Calculated properties

Within r2SCAN meta-GGA, AuSbO4 (space group No. 11) is found to have a net magnetization of 0.00 μ_B/atom.

Within r2SCAN meta-GGA, Ti2MnFeRuCu (space group No. 99) (remark: the magnetic order is undecided) is found to have a net magnetization of 0.00 μ_B/atom.

the sodium lanthanum vanadium oxide NaLaV2O6 (space group No. 225) was studied in r2SCAN meta-GGA, where its net magnetization equals 0.00 μ_B/atom.

Within r2SCAN+U+rVV10, molybdenum tetrafluoride (space group No. 176) is found to have a net magnetization of 0.00 μ_B/atom.

Within r2SCAN meta-GGA, Nb2Fe (space group Cmcm) (remark: the magnetic order is undecided) is found to have a net magnetization of 0.00 μ_B/atom.

Within r2SCAN+rVV10, the silver titanium niobium sulfide Ag2TiNbS4 (space group No. 7) is found to have a net magnetization of 0.00 μ_B/atom.

the lanthanum copper iron oxide La2CuFeO6 (space group No. 148) was studied in r2SCAN+U, where its net magnetization equals 0.30 μ_B/atom.

Hf2N2S (space group No. 164) was studied in r2SCANh, where its net magnetization equals 0.00 μ_B/atom.